First-principles data

Formula	Space group	Case	Functional	Remark	Surface energy [J/m²]	expt.
fluorite-type Al2Cu	Fm-3m	(110) surface, 4.0 Å film	rev-vdW-DF2	doubtful: it includes the strain energy of another functional's geometry	1.37	-
ZnBeSTe(010) surface	No. 8	7.7 Å slab	DFT (PBEsol)	-	0.35	-
NiCoGe$_2$(010) surface	No. 26	17.6 Å slab	r2SCAN meta-GGA	-	2.02	-
In$_2$S$_3$(11$\bar{2}$0) surface	No. 148	6.5 Å slab	PET-OMAD-S+D3(BJ) (machine-learned potential)	-	0.61	-
cinnabar-type CdTe(10$\bar{1}$0) surface	-	9.1 Å slab	DFT (PBEsol)	-	0.40	-
Al$_4$CuRh(100) surface	No. 97	6.0 Å slab	PET-OMAD-S (machine-learned potential)	-	1.69	-
chalcopyrite InAgS$_2$(110) surface	No. 122	4.1 Å slab	MACE-MPA-0+D3(BJ) (machine-learned potential)	-	0.52	-
rock-salt MgS(001) surface	No. 225	15.7 Å slab	r²SCAN+rVV10	doubtful: it includes the strain energy of another functional's geometry	0.65	-
Pt2Mo-type Ni$_2$Mo(110) surface	-	8.4 Å slab	DFT (PBE)	doubtful: it includes the strain energy of another functional's geometry	2.20	-
ScCu2InO4	C2/m	(010) surface, 6.5 Å film	PBEsol+U	doubtful: it includes the strain energy of another functional's geometry	1.09	-
FeB-type LaSi	Pnma	(010) surface, 8.0 Å film	WC	doubtful: it includes the strain energy of another functional's geometry	1.10	-
K2Te	Fm-3m	(111) surface, 14.3 Å film	DFT (PBEsol)	doubtful: it includes the strain energy of another functional's geometry	0.15	-
Ni$_2$CoSi$_6$(10$\bar{1}$0) surface	No. 164	13.2 Å slab	DFT (PBE)	-	1.51	-
ZrSi$_2$(001) surface	No. 63	3.7 Å slab	DFT-LDA	doubtful: it includes the strain energy of another functional's geometry	1.84	-
Ta$_2$O$_5$(010) surface	No. 65	6.5 Å slab	DFT (PBEsol)	-	0.78	-
PdPtTi$_2$Si$_2$(100) surface	No. 31	7.6 Å slab	optB86b-vdW	doubtful: it includes the strain energy of another functional's geometry	2.52	-
Ta2VC3	Immm	(010) surface, 10.9 Å film	MACE-MPA-0 (machine-learned potential)	-	1.76	-
AgMg$_2$Li(110) surface	No. 225	9.4 Å slab	SevenNet-l3i5 (machine-learned potential)	-	0.53	-
WMoC	I-4m2	(100) surface, 6.5 Å film	DFT (PBE)	-	2.21	-
marcasite-type RuAs$_2$(100) surface	-	8.2 Å slab	r2SCAN meta-GGA	doubtful: it includes the strain energy of another functional's geometry	2.17	-
B2 RuSc(110) surface	No. 221	11.3 Å slab	MACE-MPA-0 (machine-learned potential)	-	1.81	-
Au(111) surface	No. 229	3.7 Å slab	DFT (PBEsol)	-	1.35	Au (fcc, Fm-3m): mean surface energy = 1.4 J/m² (solid surface tension)
ordered NiGe$_{0.5}$Si$_{0.5}$(001) surface	No. 11	11.5 Å slab	PET-OMat-S (machine-learned potential)	-	1.25	-
ilmenite TiCoO$_3$(0001) surface	-	13.8 Å slab	DFT (PBEsol)	-	0.90	-